When the point defect Fe$_{Mo}$ (site 3 of 4) in Mo$_4$S$_5$Se$_3$ (P3m1) (with 25% iron) is calculated with rev-vdW-DF2, the a is 3.210 angstrom, the lattice parameter c is 24.75 angstrom, the average of the 6 shortest interatomic distances from the doping site is 2.337 angstrom and the ΔV$_{atom}$/V$_{atom}$ is -2.094 %. We ran DFT (PBEsol) on the point defect W$_{Ti}$ in BeTiNi$_2$ (P4/mmm) (with 25% tungsten) and found that its a is 2.590 angstrom, its lattice parameter c is 6.372 angstrom, its average of the 12 shortest interatomic distances from the doping site is 2.608 angstrom and its ΔV$_{atom}$/V$_{atom}$ is 0.021 %. When the point defect Bi$_{Ge}$ in FeNi$_2$Ge (P4/mmm) (with 12.5% bismuth) is calculated with DFT (PBEsol) (remark: not the ground state), the a is 3.569 angstrom, the lattice parameter c is 3.605 angstrom, the average of the 12 shortest interatomic distances from the doping site is 2.628 angstrom and the ΔV$_{atom}$/V$_{atom}$ is 2.752 %. When the point defect Ga$_{Si}$ in tetragonal WSi$_2$ (1 out of 18) is calculated with DFT (PBEsol), the a is 3.205 angstrom, the lattice parameter c is 7.861 angstrom, the average of the 10 shortest interatomic distances from the doping site is 2.639 angstrom and the ΔV$_{atom}$/V$_{atom}$ is 0.620 %. When the point defect O$_{N}$ in rock-salt TiN (Fm$\bar{3}$m) (1 out of 16) is calculated with DFT (PBEsol), the a is 4.209 angstrom, the average of the 6 shortest interatomic distances from the doping site is 2.200 angstrom and the ΔV$_{atom}$/V$_{atom}$ is 0.350 %. We ran DFT (PBEsol) on Au$_3$PS$_3$ (R3c) and found that its a is 10.48 angstrom, its lattice parameter c is 8.981 angstrom, its volumetric mass density is 8.373 g/cm^3, its ⟨d$_{NN}$⟩ is 2.235 angstrom and its average bond length from P to its 3 closest atoms is 2.187 angstrom. When NbWSe$_4$ (Pmma) is calculated with PBE+D3(BJ), the a is 12.61 angstrom, the b-axis lattice constant is 3.351 angstrom and the lattice parameter c is 5.804 angstrom. When Sn$_2$GeSiO$_8$ (C2) is calculated with DFT (PBEsol), the a is 7.038 angstrom, the b-axis lattice constant is 7.025 angstrom and the lattice parameter c is 7.668 angstrom. We ran PBE+D3(BJ) on TaWMo2S8 (Pmm2) and found that its a is 3.192 angstrom, its b-axis lattice constant is 11.96 angstrom and its lattice parameter c is 5.532 angstrom. We ran DFT (PBE) on the point defect La$_{Sr}$ in SrIn$_2$P$_2$ (P6$_3$/mmc) (1 out of 6) and found that its a is 4.152 angstrom, its lattice parameter c is 18.03 angstrom, its average of the 6 shortest interatomic distances from the doping site is 3.029 angstrom and its ΔV$_{atom}$/V$_{atom}$ is 0.457 %. When MgSn$_3$Zn$_2$O$_6$ (Pm) is calculated with PBE+D3(BJ), the a is 4.975 angstrom, the b-axis lattice constant is 3.334 angstrom and the lattice parameter c is 11.34 angstrom. We ran DFT (PBEsol) on MgZnTe2 (R3m) and found that its a is 4.406 angstrom, its lattice parameter c is 21.84 angstrom, its volumetric mass density is 4.678 g/cm^3, its ⟨d$_{NN}$⟩ is 2.671 angstrom and its shortest interatomic contact is 2.632 angstrom. We ran DFT (PBEsol) on the point defect Hg$_{Al}$ in InAlP$_2$ (P3m1) (1 out of 9) and found that its a is 4.009 angstrom, its lattice parameter c is 6.606 angstrom, its average of the 4 shortest interatomic distances from the doping site is 2.532 angstrom and its ΔV$_{atom}$/V$_{atom}$ is 0.807 %. We ran DFT (PBEsol) on the point defect Bi$_{S}$ (site 3 of 5) in Cd$_3$Zn$_3$S$_5$Se (P3m1) (1 out of 15) and found that its a is 3.983 angstrom, its lattice parameter c is 20.05 angstrom, its average of the 4 shortest interatomic distances from the doping site is 2.779 angstrom and its ΔV$_{atom}$/V$_{atom}$ is 2.072 %. We ran DFT (PBEsol) on the point defect O$_{N}$ (site 2 of 4) in YScAl$_4$N$_6$ (Cm) (1 out of 18) and found that its a is 5.695 angstrom, its b-axis lattice constant is 10.05 angstrom, its lattice parameter c is 4.990 angstrom, its average of the 4 shortest interatomic distances from the doping site is 1.991 angstrom and its ΔV$_{atom}$/V$_{atom}$ is -0.390 %. We ran rev-vdW-DF2 on WMoS2Te2 (P3m1) and found that its a is 3.348 angstrom and its lattice parameter c is 13.10 angstrom.